| Crystal | Space group | Functional | Surface energy [J/m2] |
|---|---|---|---|
| Zr$_5$Ge$_4$(110) slab | No. 92 | DFT (r2SCAN) | 1.65 |